Simulation summary

r²SCAN+rVV10 run on Li₃Mg₂Cu₃Ge₂Si [No. 44] finished: magnetization M = 0.0 μB per atom